| Formula | System | Method | Remark | Result |
|---|---|---|---|---|
| bare hex-La2O3(0001) | etch step *OH + *OH → *O + H2O(g) (H2O forming from OH and a neighbouring OH; once the site has reacted with 2 HBr), simulation cell of 1.20 nm² | rev-vdW-DF2//r²SCAN+rVV10 | not checked against measurements; the initial surface may have a lower form; the product is barely a minimum | reverse barrier height measured from the adsorbed product state 0.01 eV |
| bare GaAs(110) | etch step *AsH2 + *AsH → *As + AsH3(g) (AsH3 forming from AsH2 and a neighbouring AsH; once the site has reacted with 3 HBr), 1.35 nm² cell | RPBE//r²SCAN+rVV10 | not checked against measurements; the initial surface may have a lower form; the product's form varies between like surfaces | reverse barrier height measured from the adsorbed product state 0.23 eV |
| a Ge dangling bond (backed by two Ge and one O) near the interface of SiO2 on Ge(001) | 0.6 Å into the Ge from interface 1, total charge 0, reaction: Ge• + HCl → Ge-Cl + H | LC-ωPBE | one path at one site in one model; a route with other bond changes is lower; the released atom ends up bonded, not free; an end point may not be fully relaxed; may include a change elsewhere in the stack; more than one step, with one saddle converged; not checked against measurements | reverse energy barrier 1.25 eV |
| Si-O• near SiO2/Si(001) (model 3) | 5.3 Å into the amorphous SiO2 from interface 1, total charge 0, reaction: O-H + H′2 → O-H′ + HH′ | RPBE | one path at one site in one model; the products have a lower arrangement; the same calculation in HSE06 missed its lab check | reverse energy barrier 2.79 eV; energy of the final state relative to the initial state -0.18 eV |
| GaN(0001), with three F for every four top Ga atoms | etch step *GaF2 + HF(g) → *GaF2-F + H (on 1 N) (HF splitting its H-F bond), 1.05 nm² cell | HSE06-D3(BJ)//r²SCAN+rVV10 | not checked against measurements; other bonds change too; the polar slab has an unscreened field; the product isn't quite the equation's | reverse activation barrier, E_a,rev 0.65 eV |
| β-Si3N4(0001) passivated by 6.0 NH2 and 6.0 NH per nm² | etch step (*N)2(*NH)Si(NH2) + HF(g) + NH3(g) → (*N)(*NH)SiF(NH2) + *NH + NH3(g) (HF breaking the Si-N back bond (to *N), with NH3 as the proton's relay), surface area of 1.50 nm² per cell | HSE06-D3(BJ)//r²SCAN+rVV10 | r2SCAN+rVV10 missed its lab check on barriers | backward barrier from an intermediate 0.32 eV |
| (101) surface of α-cristobalite SiO2 with 4.9 Q³ silanols per nm² | reaction O-H* + Ti(NEtMe)4 → O-Ti(NEtMe)3* + HNEtMe (first ligand exchange), in-plane supercell area of 1.63 nm² | r²SCAN+rVV10 | this method missed its lab check on barriers; a higher saddle may lie on the way; the saddle covers only a later part of the step; the saddle covers only part of the step | E_a,rev (from adsorbed products) 0.63 eV |
| clean (110) surface of W | reaction Co(C5H5)(CO)* → Co(C5H5)* + CO* (further dissociation; following CoCp(CO)2 → Co(C5H5)(CO)* + CO*; the grafted Co is bonded to four W of the surface), A = 1.13 nm² per surface cell | rev-vdW-DF2//r²SCAN+rVV10 | not checked against measurements | barrier for the reverse reaction 0.01 eV |
| SiO2 on Si0.5Ge0.5(001) strained to Si | Si dangling bond (backed by two Si and one Ge, a centre of the Pb family) near the interface, 0.9 Å into the Si0.5Ge0.5 from interface 1, total charge 0, reaction: Si-H + H2O → Si-OH + H2 | RPBE | one path at one site in one model; not checked against measurements | reverse energy barrier 1.74 eV |
| O vacancy near the interface of amorphous HfO2 on single-layer WS2 | 3.2 Å into the amorphous HfO2 from interface 1, total charge 0, reaction: among the atoms of the O vacancy + H2, a step that breaks Hf-H and forms Hf-H | RPBE | one path at one site in one model; a more direct path may be much lower; a doubtful saddle; no saddle lies above both ends; not checked against measurements | reverse energy barrier 1.23 eV |
| an O vacancy near the interface of GeO2 on Ge(001) (model 2) | 1.5 Å into the Ge from interface 1, total charge +1, reaction: Ge-H-Ge → Ge-Ge + H on a nearby anion | HSE | one path at one site in one model; the products have a lower arrangement; not checked against measurements | reverse energy barrier 1.54 eV; energy of the final state relative to the initial state -0.69 eV |
| a Si dangling bond (backed by three Si) near the interface of HfSiO4 on Si(001) | 0.6 Å into the Si from interface 1, the upper (001) face of Si against HfSiO4, total charge 0, reaction: Si• + H2S → Si-SH + H | r²SCAN+rVV10 | one path at one site in one model; a route with other bond changes is lower; the released atom ends up bonded, not free; an end point may not be fully relaxed; more than one step, with one saddle converged; not checked against measurements | reverse energy barrier 0.37 eV |
| Ge(110), with one H on each top Ge atom | etch step (*Ge)(*GeH)2GeF + HF(g) + NH3(g) → (*GeH)2GeF2 + *GeH + NH3(g) (HF breaking the Ge-Ge back bond, with NH3 as the proton's relay), 1.36 nm² cell | rev-vdW-DF2//r²SCAN+rVV10 | r2SCAN+rVV10 missed its lab check on barriers; a higher saddle may lie on the way; a lower path may exist; the saddle covers only a later part of the step; the saddle covers only part of the step | reverse barrier height measured from the adsorbed product state 0.83 eV |
| clean GaP(110) | etch step *GaCl + HCl(g) → *GaCl-Cl + H (on 1 P), where Cl is shared with Ga (HCl splitting its H-Cl bond; once the site has reacted with 1 HCl), surface area of 1.25 nm² per cell | r²SCAN+rVV10 | not checked against measurements; a higher saddle may lie on the way; the saddle covers only a later part of the step; the saddle covers only part of the step | reverse activation barrier, E_a,rev 0.05 eV |
| an O vacancy near the interface of amorphous ZrO2 on amorphous Al2O3 | 1.9 Å into the amorphous Al2O3 from interface 1, total charge +2, reaction: H in the O vacancy + H on a nearby anion → the vacancy + H2 | HSE | one path at one site in one model; an end point may not be fully relaxed; the products have a lower arrangement; not checked against measurements | reverse energy barrier 0.09 eV |
| hydroxylated (0001) surface of α-Al2O3 with a bridging OH density of 15.3 nm⁻² | reaction O-H* + MnCp2 → O-Mn(C5H5)* + CpH (first ligand exchange), A = 1.37 nm² per surface cell | rev-vdW-DF2//r²SCAN+rVV10 | r2SCAN+rVV10 missed its lab check on barriers; a higher saddle may lie on the way; a spin crossing wasn't calculated; the saddle covers only a later part of the step; the saddle covers only part of the step | activation energy of the reverse reaction starting from the adsorbed products 0.14 eV |